1. In1 La2 N5 Sc2 (C2/m), keeping the Y₂Sc₂InN₅ lattice: LDA mean distance to the closest neighbouring atom 2.217 Å, average distance from the La site to its 6 nearest neighbors 2.428 Å
2. WMoSe4, sheet, +1% biaxial strain in its plane: r2SCAN mean distance to the closest neighbouring atom 2.538 Å, height difference Δz between the highest and lowest atoms 3.297 Å, smallest first-neighbour distance of molybdenum 2.541 Å, distance from molybdenum to the furthest atom in its first coordination sphere 2.547 Å
3. tetragonal BaTiO₃, (001) plane strained biaxially by +2%, remaining dimensions unchanged: PBE mean distance to the closest neighbouring atom 2.106 Å, smallest first-neighbour distance of barium 2.838 Å, distance from barium to the furthest atom in its first coordination sphere 3.028 Å
4. Mo1 O8 Ta1 V2 (Cmmm), uniaxially strained by -2.25% along [100], zero transverse strain: PBE mean distance to the closest neighbouring atom 1.962 Å, smallest first-neighbour distance of molybdenum 1.933 Å, distance from molybdenum to the furthest atom in its first coordination sphere 2.027 Å
5. Al2 La1 O6 Ti1 (Imm2), keeping the LaYAl₂O₆ lattice: r2SCAN mean distance to the closest neighbouring atom 1.965 Å, average distance from the Ti site to its 5 nearest neighbors 2.142 Å
6. Hf1 Se4 Sn1, free-standing 2D crystal: r2SCAN mean distance to the closest neighbouring atom 2.683 Å, height difference Δz between the highest and lowest atoms 3.130 Å, lattice constant a 3.784 Å, lattice parameter b 6.667 Å, average distance from the Se site to its 3 nearest neighbors 2.702 Å
7. ordered Sn₀.₅Ge₀.₅Se, free-standing 2D crystal, in-plane strain: +1%, biaxial: PBEsol mean distance to the closest neighbouring atom 2.597 Å, height difference Δz between the highest and lowest atoms 2.665 Å, smallest first-neighbour distance of selenium 2.516 Å, distance from selenium to the furthest atom in its first coordination sphere 3.088 Å
8. Au9 In1 Sn2 (P2), (001) plane strained biaxially by +3.6%, remaining dimensions unchanged: r2SCAN mean distance to the closest neighbouring atom 2.899 Å, smallest first-neighbour distance of indium 2.926 Å, distance from indium to the furthest atom in its first coordination sphere 3.272 Å